Computed values

2H-AlN, Ge_Al-Zn_Al pair, charge -1, spin 1/2, about C1 symmetry, nucleus: Al with 4 N at 1.84 to 1.90 Å, 3.21 Å from the atom with the most spin / r2SCAN on HSE06 geometries (remark: this charge is never the stable one) / ²⁷Al quadrupolar coupling constant -4.24 MHz / spin-up minus spin-down electron count in the atom's Voronoi cell 0.015 electrons
reaction Cu(acac)2(g) + CH3CH2OH(g) → Cu(s) + 2 Hacac(g) + CH3CHO(g), Hacac: acetylacetone (enol), acac: acetylacetonate / r2SCAN+rVV10//rev-vdW-DF2 (remark: this method missed its lab check, putting depositions too far uphill) / reaction energy (electronic) 0.00 eV / free energy change of the reaction at 200 °C, 1 bar of each gas -0.96 eV / free energy change of the reaction at 300 °C, 1 bar of each gas -1.12 eV / free energy change of the reaction at 400 °C, 1 bar of each gas -1.28 eV
transition state of the gas-phase insertion WH2Cp2 + SiF2 → WH(SiHF2)Cp2, singlet PES / ωB97X-D3(BJ) / absolute frequency of the imaginary mode 759 cm^-1 / q_Hirshfeld (first reactant fragment) 0.35 e / absolute net spin density on the first-reactant fragment 0.27
Ir(acac)3 adsorbed on Al-precovered Ir(111) (11.2 Al/nm²), 1.61 nm² cell, acac: acetylacetonate / rev-vdW-DF2 (remark: the surface itself rearranges; the layer rearranges into a higher form than its reference, and a lower one may exist; the search may have missed a lower arrangement of the layer) / Bader charge on the adsorbate (net) -4.71 e / work-function difference between the surface with and without the adsorbate -1.04 eV
monoclinic ZrO2 in P2_1/c, S_i center, in the energetically most favorable arrangement on its migration route / DFT-PBEsol (remark: a rival form or path lies close; not checked against measurements) / relaxation volume ΔV_rel of the +2 charge state, Fermi energy at the valence band edge 8.5 Å3 / relaxation volume (charge state +2, electron reservoir at the CBM) 10.4 Å3
amorphous mixed oxide of indium, gallium and zinc in the atomic proportions 5:1:3, Zn atom (bonded to 5 O; 3.41 Å from the defect) at interstitial H (charge +1; as a hydroxyl; nearest metals Ga at 2.5 Å, In at 2.6 Å, In at 2.6 Å, In at 2.9 Å and In at 3.1 Å) / DFT (r2SCAN) (remark: not checked against measurements; a learned potential made the glass; without the cell's charged background, about 0.2 eV higher per unit of positive charge; with the core hole its sign may differ) / ΔE_B(Zn 1s, initial state) with respect to the pristine-film Zn average -0.01 eV / initial-state Zn 1s core-level shift (CLS) from the same atom's binding energy in the pristine structure 0.06 eV
dissociation of adsorbed Al(C2H5)Cl2 into Al(C2H5)Cl* and Cl* on Al-terminated Ni2Al3(10-11) / harmonic transition-state theory on rev-vdW-DF2 (remark: this method missed its lab check on barriers) / log10 k_f(200 °C) in s⁻¹ 9.2 / log10 k_f(300 °C) in s⁻¹ 9.9 / log10 k_f(400 °C) in s⁻¹ 10.4 / log₁₀(k_−1/s⁻¹), reverse step, per site with θ = 1 for each reacting adsorbate, T = 300 °C 10.9 / log10 of the reaction probability per gas-surface collision at 300 °C 0.0
intermediate in the aqueous cleavage of the Si-N bond of Si(OH)3-NHSiH3 (a cluster model of silicon nitride) by water, 2 further explicit waters, in pure water, associative path; at this point: adduct / ωB97M-V/SMD//B3LYP-D4 / Wiberg bond index of the Si–N bond to the leaving group 0.38 / net atomic charge of the silicon centre from intrinsic atomic orbitals 1.86 e / IAO-derived partial atomic charge on the N being displaced -0.94 e
solid Li(hmds)(C5H13NO) (C5H13NO has SMILES COCCN(C)C), molecular crystal, P21/c, Z = 4 (primitive cell), ordered model of the disordered structure / rev-vdW-DF2 / ⟨Li–N⟩ 1.986 Å / ⟨Li–O⟩ 1.959 Å / shortest intermolecular d(H···H) 2.25 Å / nearest C–H distance between neighboring molecules 2.87 Å / shortest intermolecular d(C···C) 3.56 Å
a-GeS2, reaction S-S + CH3OH → S-OCH3 + H-S of one molecule with one S-S bond, reacting bond 2.06 Å long, chosen for a low transition-state energy, attacked atom S bonded to 1 S and 1 Ge, leaving atom S bonded to 1 S and 1 Ge, angle 100° to the bond / r2SCAN+rVV10 (remark: a learned potential made the glass) / ΔZPE of the pre-reaction complex (vs. free molecule + bare glass) 0.03 eV
Mo substituting for Ir at the Σ5 (310)[001] symmetric tilt grain boundary in IrAl with the CsCl structure, solute on the most highly compressed Ir site, 0.85 nm² of boundary per solute atom / DFT (r2SCAN) (remark: not checked against measurements) / impurity segregation energy with respect to a substitutional lattice site in bulk IrAl (negative if bound) 0.88 eV
Mo3Al in Pm-3n, Li_Mo center / PBEsol on r2SCAN geometries (remark: not checked against measurements) / Li impurity formation energy, referenced to bulk Li and bulk Mo 1.84 eV
bare wurtzite ZnO(10-10), reaction H2O → OH* + H* (dissociative adsorption), computational cell spanning 1.34 nm^2 / HSE06-D3(BJ)//r2SCAN+rVV10 (remark: r2SCAN+rVV10 missed its lab check on barriers; a higher saddle may lie on the way; a lower path may exist) / ΔE‡ relative to the adsorbed reactants 0.57 eV / TS energy relative to isolated reactants -0.64 eV / activation energy of the backward reaction 0.55 eV
hydroxylated (101) face of α-cristobalite SiO2 with 4.9 OH nm⁻² present as single silanols, band of the O-H stretch of OH bonded to Hf and Sn (one mode per cell) at the reacting site after the step Sn-O-H* + HfCl4 → Sn-O-HfCl3* + HCl (earlier: SnCl4 binds at O-H and loses Cl as HCl, then H2O replaces the grafted group's Cl with OH, releasing HCl (three times)), slab model with a cell area of 1.6 nm² / DFT-PBEsol (remark: not checked against measurements; the product may have lower forms) / infrared intensity per cell for polarization perpendicular to the surface 0.2 km/mol
hydroxylated monoclinic HfO2(-111) surface carrying 2.3 terminal and 2.3 bridging OH per nm², modified by Cl substitution of OH at 3.1 per nm², recoil ejection of HfCl2 from the surface, outward-normal kick to the whole HfCl2 group incl. shared ligands, 5 Hf-O and 3 Cl-Hf bonds to the surface, Hf 1.83 Å below the highest atom, 1.31 nm² cell, 0 K / PBEsol on r2SCAN geometries (remark: not checked against measurements) / energy to remove a neutral HfCl2 fragment to infinity without any relaxation 19.41 eV
Si_Zr substitution in the TiN(001)/amorphous ZrO2/TiN(001) sandwich containing 5.2 extra O per nm², 2.5 Å from the terminating plane of the electrode at interface 1, local bonding 1 N + 6 O, density per area 8.6×10¹³ cm⁻² / LAK (remark: one site in one model; includes a wider rearrangement of the stack; not checked against measurements) / defect formation energy at the electrode's Fermi energy, with chemical potentials taken from Si and hcp Zr 2.98 eV